Zn replacing Cu (site 1 of 4) in Cu₉Sn₂Sb (No. 12) (on 1 of 36 sublattice sites) was studied in r²SCAN+SOC (remark: doubtful: it includes the strain energy of another functional's geometry), where its energy of substitution equals 0.24 eV.
Within HSE06, BaGaGe (No. 187) is found to have an electronic DOS in a window of about ±0.4 eV centered on the Fermi energy of 0.392 states/eV per atom.
A neutral vacancy on the Al sublattice (site 1 of 9) in Pt₄NiCuAl₉ (No. 8) (45-atom supercell) was studied in PBEsol, where its electronic DOS in a window of about ±0.4 eV centered on the Fermi energy equals 0.453 states/eV per atom.
A neutral Ir vacancy in W2IrRh (I4/mmm) (32-atom cell, from the pure elements) was studied in r2SCAN, where its E_f equals 4.12 eV.
Within r2SCAN, a neutral Sb vacancy in Zr5RuSb3 (P63/mcm) (36-atom cell, from the pure elements) is found to have an E_f of 3.16 eV.
A neutral Ga vacancy (site 1 of 2) in Ga2Al3BAs6 (Pm) (24-atom cell, from the pure elements) was studied in MS-PBEl (remark: doubtful: it includes the strain energy of another functional's geometry), where its E_f equals 2.40 eV.
Within PBEsol, a neutral vacancy on the Al sublattice in LaZnAl (No. 12) (24-atom supercell, referenced to the pure elements) is found to have an E_f of 1.83 eV.
Within r2SCAN, a neutral La antisite on the Pt site in La₃Pt₂Si₄ (No. 12) (27-atom supercell) is found to have a mean outward relaxation of the nearest neighbours around the defect of 0.123 Å and a largest displacement of a host atom of 0.358 Å.
Within PBEsol, Ir replacing Cu in spinel GeCu₂O₄ (No. 141) (on 1 of 8 sublattice sites) (remark: doubtful: it relaxed to a cell whose proportions differ from the given one's by over 8%) is found to have a total magnetic moment per cell of 0.224 μB and a maximum spin magnetic moment on a single atom of 0.589 μB.
Zr₂Pt₄S₆AsSe₅ (No. 8) (two dopants in close proximity) was studied in PET-OMAD-S (machine-learned potential) (remark: doubtful: it includes the strain energy of another functional's geometry), where its E_int of the pair (< 0 for attraction) equals -0.057 eV.
A (110) slab of HfTiCu (No. 123) (8.6 Å slab) was studied in HSE06 (remark: doubtful: it includes the strain energy of another functional's geometry), where its surface energy per unit area equals 2.07 J/m^2.
Within PBEsol+D3(BJ), anhydrous lithium hydroxide (No. 129) is found to have a calculated largest gap near EF of 4.223 eV and a calculated energy gap between occupied and unoccupied states of 4.223 eV.
Within PBEsol, BaAuSn (No. 187) is found to have a bulk modulus of 42 GPa.
Within DD-r²SCANH, Al substituting for Mn (site 2 of 2) in α-MnMoO4 (C2/m) (25% Al) (remark: not the ground state; doubtful) is found to have a calculated largest gap near EF of 1.763 eV.
Within PBEsol, cadmium carbodiimide (No. 166) is found to have a formation energy per atom of 0.06 eV/atom.
The (010) surface of GaAl2AsSb2 (Cm) (4.2 Å film) was studied in HSE06, where its mean nearest-neighbour distance equals 2.478 Å, its geometric slab thickness excluding atomic radii equals 2.848 Å and its separation of the closest pair of atoms equals 2.393 Å.
Within PBEsol+DMFT, MoRu₄Co₃ (No. 35) is found to have a long-time d-shell moment in the paramagnet (maximum over sites) of 0.386 μB and a maximum equal-time d-shell moment of 1.778 μB.
Within HSE06, a (101)-oriented film of Lu₂BiO₂ (about 7 Å thick, orientation given in the ordered crystal's axes, with lanthanum in place of the outermost lutetium) (remark: doubtful) is found to have a workfunction of 1.81 eV.
Pd₅Ag₃ (No. 38) was studied in r2SCAN, where its electronic DOS in a window of about ±0.4 eV centered on the Fermi energy equals 0.850 states/eV per atom.
Within BEEF-vdW, TiTaMoIr (No. 216) is found to have an electronic DOS in a window of about ±0.2 eV centered on the Fermi energy of 0.311 states/eV per atom and a mean Fermi velocity ⟨vF⟩ of 4.680 10⁵ m/s.
Al3GaS4F4 (P3m1) was studied in PBEsol+D3(BJ) (remark: doubtful: it includes the strain energy of another functional's geometry), where its formation energy referenced to the P3m1 phases of GaSF and AlSF equals 2.346 meV atom⁻¹.
TiV₂N (No. 129) was studied in r2SCAN, where its atomic volume equals 11.7 Å3/atom.
Within WC, a (001) slab of Li₉BiSb₂ (No. 71) (6.9 Å slab) is found to have a calculated direct gap Eg,dir of 0.510 eV.
Sr₃Al₃SiGeNbO₁₄ (No. 143) was studied in MS-B86bl (remark: doubtful: the cell isn't fully relaxed), where its directionally averaged hole effective mass (harmonic mean) equals 2.926 mₑ and its formation energy referenced to the P321 phases of Sr₃Al₃Ge₂NbO₁₄ and Sr₃Al₃Si₂NbO₁₄ equals 0.225 meV atom⁻¹.
RbLiZnO₂ (No. 12) was studied in PBEsol, where its calculated direct gap Eg,dir equals 2.233 eV.
WCuAl (No. 151) was studied in EAM (force field), where its lowest ω_opt(Γ) (< 0 if imaginary) equals 43.59 cm-1.
Within WC, Sb replacing Si in SiGeO₄ (No. 65) (on 1 of 4 sublattice sites) is found to have a calculated largest gap near EF of 1.322 eV and a calculated energy gap between occupied and unoccupied states of 0.000 eV.
SrCaPdNiAs₄ (No. 1) was studied in vdW-DF3-opt2, where its calculated VBM–CBM gap equals 0.00 eV.
Within HSE06, Se replacing Te in Zr₆AlTe₂ (No. 157) (on 1 of 6 sublattice sites) is found to have an electronic DOS in a window of about ±0.4 eV centered on the Fermi energy of 0.565 states/eV per atom.
Se substituting for Cl in LiH2OCl (Pmma) (1 in 8) was studied in DSH, where its calculated energy gap between occupied and unoccupied states equals 4.058 eV, its total magnetic moment per cell equals 1 μB and its maximum spin magnetic moment on a single atom equals 0.486 μB.
A neutral vacancy on the Pd sublattice in Mg₃Pd₄Al (No. 139) (32-atom supercell, referenced to the pure elements) was studied in optB86b-vdW (remark: doubtful: it includes the strain energy of another functional's geometry), where its E_f equals 1.73 eV.
A (001) slab of SnF₃ (No. 225) (13.0 Å slab) was studied in HSE06, where its mean nearest-neighbour distance equals 2.007 Å, its geometric slab thickness excluding atomic radii equals 12.30 Å and its separation of the closest pair of atoms equals 1.897 Å.